Within DFT-PBEsol, Ag substituting for Mo in MoP2 (space group Cmc21) (12.5% Ag) is found to have an average DOS within approximately ±0.4 eV of the Fermi level of 0.284 states/eV per atom.
Within DFT-PBEsol, Hf5ZrTi2N4 (space group P1) is found to have an average DOS within approximately ±0.4 eV of the Fermi level of 0.465 states/eV per atom.
A Hf-for-Ta substitution (next to 7 Al, 5 Cu, 1 Ta and 3 W) in Ta3WCu4Al4 (space group Cm) (1 in 9) was studied in optPBE-vdW, where its average DOS within approximately ±0.4 eV of the Fermi level equals 0.470 states/eV per atom.
Sc4PSe2S (space group P2/m) was studied in DFT (r2SCAN), where its average DOS within approximately ±0.4 eV of the Fermi level equals 0.452 states/eV per atom.